First-principles data

We ran HSE on a (100)-oriented PtCo₃ surface in I4/mmm, #139 (9.0-Å-thick slab) (remark: doubtful: it includes the strain energy of another functional's geometry) and found that its surface energy is 1.50 J/m². We ran PET-OMat-S (machine-learned potential) on a (112̄0)-oriented Al₂MoNb₃C₂ surface in P3m1, #156 (6.1-Å-thick slab) and found that its surface energy is 2.42 J/m². We ran GGA-PBEsol on a (100)-oriented Ca₄Sb₂N surface in I4/mmm, #139 (9.5-Å-thick slab) and found that its surface energy is 0.80 J/m². We ran HSE on a (100)-oriented Zn₂MgS₃ surface in Cmc2₁, #36 (17.4-Å-thick slab) and found that its surface energy is 0.42 J/m². We ran GGA-PBEsol on a (110)-oriented NiCo₂Ru₂Si₁₀ surface in C2/m, #12 (9.1-Å-thick slab) and found that its surface energy is 1.92 J/m². We ran SevenNet-l3i5 (machine-learned potential) on a (112̄0)-oriented AlInO₃ surface in R3c, #161 (10.3-Å-thick slab) and found that its surface energy is 1.19 J/m². When a (101̄0)-oriented Ba₃Na₃AsSb₂ surface in P6̄2m, #189 (7.2-Å-thick slab) is calculated with PET-OMat-S (machine-learned potential), the surface energy is 0.50 J/m². We ran vdW-DF2 on a (112̄0)-oriented Ni₂Pt₂CoSi₄ surface in P3m1, #156 (7.8-Å-thick slab) (remark: doubtful: it includes the strain energy of another functional's geometry) and found that its surface energy is 0.97 J/m². When a (101)-oriented Pd₅Sc₄Y surface in P4/mmm, #123 (9.8-Å-thick slab) is calculated with r²SCAN, the surface energy is 1.59 J/m². We ran GGA-PBEsol on a (110)-oriented RuCaBa₂O₆ surface in Fm3̄m, #225 (11.7-Å-thick slab) (remark: not the ground state) and found that its surface energy is 0.90 J/m². We ran GGA-PBEsol on the (100) surface of LaPdGeP in P4/nmm (6.2 Å film) and found that its surface energy is 1.29 J/m². We ran GGA-PBEsol on a (110)-oriented Ru₃NbGe₂ surface in P4/mmm, #123 (4.2-Å-thick slab) and found that its surface energy is 1.89 J/m². We ran r²SCAN on a (100)-oriented CuIrZr surface in Cmcm, #63 (4.2-Å-thick slab) and found that its surface energy is 2.11 J/m². When the (110) surface of HfZrBi in I4mm (13.2 Å film) is calculated with r²SCAN+SOC (remark: doubtful: it includes the strain energy of another functional's geometry), the surface energy is 1.25 J/m². We ran PET-OMat-S (machine-learned potential) on a (112̄0)-oriented Ni₄CaBaGe₂ surface in P6̄m2, #187 (6.1-Å-thick slab) and found that its surface energy is 1.00 J/m². We ran HSE on a (112̄0)-oriented NiCo₄Fe surface in P3m1, #156 (3.7-Å-thick slab) (remark: doubtful: it includes the strain energy of another functional's geometry) and found that its surface energy is 1.57 J/m².